crystal & symmetry & method & result \\
\hline
ScHfAs2 & I41/amd & r2SCAN meta-GGA & principal EFG component V_zz at the Sc site 0.63 ×10²¹ V/m²; EFG asymmetry (Sc) 0.00; size of the Sc NMR quadrupolar coupling C_Q 3.35 MHz; maximum scandium nuclear quadrupole resonance (NQR) frequency 0.718 MHz; principal EFG component V_zz at the Hf site -1.11 ×10²¹ V/m²; EFG asymmetry (Hf) 0.00 \\
LaZnGa₂ & Cmcm & r2SCAN meta-GGA & principal EFG component V_zz at the La site 4.77 ×10²¹ V/m²; EFG asymmetry (La) 0.40; size of the La NMR quadrupolar coupling C_Q 23.7 MHz; maximum lanthanum nuclear quadrupole resonance (NQR) frequency 5.00 MHz; principal EFG component V_zz at the Zn site 1.30 ×10²¹ V/m²; EFG asymmetry (Zn) 0.19 \\
Na₂CdGe₂Se₆ & Cc & r²SCAN+rVV10 & principal EFG component V_zz at the Cd site -2.52 ×10²¹ V/m²; EFG asymmetry (Cd) 0.18 \\
Mg6In2Al & C2/c & r2SCAN meta-GGA & principal EFG component V_zz at the In site -4.25 ×10²¹ V/m²; EFG asymmetry (In) 0.96; size of the In NMR quadrupolar coupling C_Q 79.3 MHz; maximum indium nuclear quadrupole resonance (NQR) frequency 12.2 MHz; principal EFG component V_zz at the Al site -0.67 ×10²¹ V/m²; EFG asymmetry (Al) 0.40 \\
CuGaF₆ & C2/m & r²SCAN+rVV10 & principal EFG component V_zz at the Cu site -1.08 ×10²¹ V/m²; EFG asymmetry (Cu) 0.24; size of the Cu NMR quadrupolar coupling C_Q 5.76 MHz; maximum copper nuclear quadrupole resonance (NQR) frequency 2.91 MHz; principal EFG component V_zz at the Ga site -3.43 ×10²¹ V/m²; EFG asymmetry (Ga) 0.49 \\
Zr₃Ni₈Cu & R3m & r2SCAN meta-GGA & principal EFG component V_zz at the Cu site -0.29 ×10²¹ V/m²; EFG asymmetry (Cu) 0.00; size of the Cu NMR quadrupolar coupling C_Q 1.52 MHz; maximum copper nuclear quadrupole resonance (NQR) frequency 0.758 MHz \\
ScRhF6 & R-3 & r2SCAN meta-GGA & principal EFG component V_zz at the Sc site -0.64 ×10²¹ V/m²; EFG asymmetry (Sc) 0.00; size of the Sc NMR quadrupolar coupling C_Q 3.38 MHz; maximum scandium nuclear quadrupole resonance (NQR) frequency 0.724 MHz; principal EFG component V_zz at the Rh site 0.45 ×10²¹ V/m²; EFG asymmetry (Rh) 0.00 \\
BaPbIn₂I₆ & R3 & r²SCAN+rVV10 & principal EFG component V_zz at the Ba site 3.50 ×10²¹ V/m²; EFG asymmetry (Ba) 0.00; size of the Ba NMR quadrupolar coupling C_Q 20.0 MHz; maximum barium nuclear quadrupole resonance (NQR) frequency 10.0 MHz; principal EFG component V_zz at the Pb site 0.79 ×10²¹ V/m²; EFG asymmetry (Pb) 0.00 \\
YZrRu2 & P4/mmm & r2SCAN meta-GGA & principal EFG component V_zz at the Y site -2.49 ×10²¹ V/m²; EFG asymmetry (Y) 0.00; principal EFG component V_zz at the Zr site 1.74 ×10²¹ V/m²; EFG asymmetry (Zr) 0.00; size of the Zr NMR quadrupolar coupling C_Q 7.42 MHz; maximum zirconium nuclear quadrupole resonance (NQR) frequency 2.22 MHz \\
RbUSbO₆ & Imma & r2SCAN meta-GGA & principal EFG component V_zz at the Rb site -1.62 ×10²¹ V/m²; EFG asymmetry (Rb) 0.23; size of the Rb NMR quadrupolar coupling C_Q 5.21 MHz; maximum rubidium nuclear quadrupole resonance (NQR) frequency 2.63 MHz; principal EFG component V_zz at the U site -16.6 ×10²¹ V/m²; EFG asymmetry (U) 0.76 \\
US₄I & P1̄ & r²SCAN+rVV10 & principal EFG component V_zz at the I site 40.7 ×10²¹ V/m²; EFG asymmetry (I) 0.31; size of the I NMR quadrupolar coupling C_Q 678 MHz; maximum iodine nuclear quadrupole resonance (NQR) frequency 200 MHz \\
NaBi₆O₄(AsO₄)₄ & P1̄ & r2SCAN meta-GGA & principal EFG component V_zz at the Na site -1.37 ×10²¹ V/m²; EFG asymmetry (Na) 0.80; size of the Na NMR quadrupolar coupling C_Q 3.44 MHz; maximum sodium nuclear quadrupole resonance (NQR) frequency 1.89 MHz \\
CaPdGe & Pnma & r2SCAN meta-GGA & principal EFG component V_zz at the Ca site 0.60 ×10²¹ V/m²; EFG asymmetry (Ca) 0.27; size of the Ca NMR quadrupolar coupling C_Q 0.594 MHz; maximum calcium nuclear quadrupole resonance (NQR) frequency 0.126 MHz; principal EFG component V_zz at the Pd site 6.90 ×10²¹ V/m²; EFG asymmetry (Pd) 0.32 \\
Ca₂Co₃As₄ & P4̄m2 & r2SCAN meta-GGA & principal EFG component V_zz at the Ca site -0.82 ×10²¹ V/m²; EFG asymmetry (Ca) 0.74; size of the Ca NMR quadrupolar coupling C_Q 0.807 MHz; maximum calcium nuclear quadrupole resonance (NQR) frequency 0.163 MHz \\
CuNb₃Se₆ & P6₃/mcm & r2SCAN meta-GGA & principal EFG component V_zz at the Cu site 0.54 ×10²¹ V/m²; EFG asymmetry (Cu) 0.00; size of the Cu NMR quadrupolar coupling C_Q 2.88 MHz; maximum copper nuclear quadrupole resonance (NQR) frequency 1.44 MHz; principal EFG component V_zz at the Se site 7.09 ×10²¹ V/m²; EFG asymmetry (Se) 0.81 \\
BaCuAmS₃ & Cmcm & r2SCAN meta-GGA & principal EFG component V_zz at the Ba site 1.79 ×10²¹ V/m²; EFG asymmetry (Ba) 0.74; size of the Ba NMR quadrupolar coupling C_Q 10.2 MHz; maximum barium nuclear quadrupole resonance (NQR) frequency 5.54 MHz; principal EFG component V_zz at the Cu site -1.85 ×10²¹ V/m²; EFG asymmetry (Cu) 0.33 \\
Cr5Rh6Zn & Immm & r2SCAN meta-GGA & principal EFG component V_zz at the Zn site -1.00 ×10²¹ V/m²; EFG asymmetry (Zn) 0.80; size of the Zn NMR quadrupolar coupling C_Q 2.96 MHz; maximum zinc nuclear quadrupole resonance (NQR) frequency 0.808 MHz \\
FePd₃Zn₂ & P4/mmm & r2SCAN meta-GGA & principal EFG component V_zz at the Fe site 3.45 ×10²¹ V/m²; EFG asymmetry (Fe) 0.00; principal EFG component V_zz at the Zn site -1.78 ×10²¹ V/m²; EFG asymmetry (Zn) 0.00; size of the Zn NMR quadrupolar coupling C_Q 5.26 MHz; maximum zinc nuclear quadrupole resonance (NQR) frequency 1.58 MHz \\
V₃SIBr₆ & Cm & r²SCAN+U+rVV10 & principal EFG component V_zz at the S site -1.40 ×10²¹ V/m²; EFG asymmetry (S) 0.92; size of the S NMR quadrupolar coupling C_Q 2.34 MHz; maximum sulfur nuclear quadrupole resonance (NQR) frequency 1.33 MHz; principal EFG component V_zz at the I site -3.44 ×10²¹ V/m²; EFG asymmetry (I) 0.60 \\
Mg₂Ni & I4/mcm & r2SCAN meta-GGA & principal EFG component V_zz at the Mg site -2.03 ×10²¹ V/m²; EFG asymmetry (Mg) 0.65; size of the Mg NMR quadrupolar coupling C_Q 9.78 MHz; maximum magnesium nuclear quadrupole resonance (NQR) frequency 2.74 MHz; principal EFG component V_zz at the Ni site -5.28 ×10²¹ V/m²; EFG asymmetry (Ni) 0.00 \\
SrCo₂GaN & Cmcm & r2SCAN meta-GGA & principal EFG component V_zz at the Sr site -4.63 ×10²¹ V/m²; EFG asymmetry (Sr) 0.16; size of the Sr NMR quadrupolar coupling C_Q 34.1 MHz; maximum strontium nuclear quadrupole resonance (NQR) frequency 5.67 MHz; principal EFG component V_zz at the Co site 4.56 ×10²¹ V/m²; EFG asymmetry (Co) 0.64 \\
BaZn₄Sn₁₂ & Im3̄ & r2SCAN meta-GGA & principal EFG component V_zz at the Ba site 0.00 ×10²¹ V/m²; principal EFG component V_zz at the Zn site 1.88 ×10²¹ V/m²; EFG asymmetry (Zn) 0.00; size of the Zn NMR quadrupolar coupling C_Q 5.55 MHz; maximum zinc nuclear quadrupole resonance (NQR) frequency 1.66 MHz; principal EFG component V_zz at the Sn site -10.2 ×10²¹ V/m² \\
La₂AgGa₂ & C2/m & r2SCAN meta-GGA & principal EFG component V_zz at the Ag site 8.69 ×10²¹ V/m²; EFG asymmetry (Ag) 0.39 \\
Fe₄OF₇ & Cc & r²SCAN+U & principal EFG component V_zz at the O site -3.73 ×10²¹ V/m²; EFG asymmetry (O) 0.16; size of the O NMR quadrupolar coupling C_Q 2.31 MHz; maximum oxygen nuclear quadrupole resonance (NQR) frequency 0.689 MHz \\